## In2AuTi3 (space group P4/mmm), +3% biaxial strain in the (001) plane
hybrid DFT (HSE06) results
DOS near E_F (about ±0.2 eV): 0.554 states/eV per atom